First-principles data

* potassium tetrafluoroaluminate (KAlF$_4$) [P2$_1$/m]: r2SCAN meta-GGA total (electronic + ionic) dielectric constant 4.9
* Sr$_2$SeO$_5$ [I4mm]: r2SCAN meta-GGA total (electronic + ionic) dielectric constant 14.3
* La2(CN2)NCl [Cmmm]: r2SCAN meta-GGA total (electronic + ionic) dielectric constant 16.3
* In$_2$BP$_3$O$_{12}$ [P6$_3$/m]: r2SCAN meta-GGA total (electronic + ionic) dielectric constant 6.2
* La2TiO5 [Pnma]: r2SCAN meta-GGA total (electronic + ionic) dielectric constant 34.4
* Ba$_2$Cd$_2$As$_3$ [C2/m]: r²SCAN and r²SCAN+rVV10 total (electronic + ionic) dielectric constant 19.7
* cesium nonachlorodibismuthate (Cs$_3$Bi$_2$Cl$_9$) [P$\bar{3}$m1]: r²SCAN and r²SCAN+rVV10 total (electronic + ionic) dielectric constant 8.6
* RbCd(NO$_2$)$_3$ [R3]: r2SCAN meta-GGA total (electronic + ionic) dielectric constant 6.2
* Sc$_2$Se$_2$S [C2/m]: r2SCAN meta-GGA total (electronic + ionic) dielectric constant 20.3
* SrCaSi [Pnma]: r2SCAN meta-GGA total (electronic + ionic) dielectric constant 24.6
* LaInTeO$_6$ [P$\bar{3}$1c]: r2SCAN meta-GGA total (electronic + ionic) dielectric constant 14.1
* Tl$_2$Pt$_2$O$_7$ pyrochlore: r2SCAN meta-GGA total (electronic + ionic) dielectric constant 15.7
* BaMgS2 [Pnma]: r²SCAN and r²SCAN+rVV10 total (electronic + ionic) dielectric constant 11.1
* CaMgSnO$_4$ [Imma]: r2SCAN meta-GGA total (electronic + ionic) dielectric constant 8.9
* Ga4GeSb2Te [I-42m]: r²SCAN and r²SCAN+rVV10 total (electronic + ionic) dielectric constant 16.4
* hexagonal CsMgPO$_4$·6H$_2$O: r²SCAN and r²SCAN+rVV10 (remark: has imaginary modes) total (electronic + ionic) dielectric constant 6.8
* MgZnO2 [P3m1]: r2SCAN meta-GGA total (electronic + ionic) dielectric constant 7.2
* Ba(PF6)2 [P-4m2]: r²SCAN and r²SCAN+rVV10 total (electronic + ionic) dielectric constant 3.9
* CoCr$_2$Se$_3$S [Cm]: r²SCAN and HSE06 total (electronic + ionic) dielectric constant 15.9
* In2PrCl5 [Pnma]: r²SCAN and r²SCAN+rVV10 total (electronic + ionic) dielectric constant 27.7
* Ba$_3$SnTeS$_4$ [Cmcm]: r²SCAN and r²SCAN+rVV10 total (electronic + ionic) dielectric constant 17.1
* 2H-LiNbS2 [P63/mmc]: r2SCAN meta-GGA total (electronic + ionic) dielectric constant 14.6
* AgMgPO$_4$ [I$\bar{4}$]: r2SCAN meta-GGA total (electronic + ionic) dielectric constant 5.8
* orthorhombic Sb2Se3 [Pnma]: r²SCAN and r²SCAN+rVV10 total (electronic + ionic) dielectric constant 16.3 [measured: static permittivity = 110 (approximate, at 10 GHz)]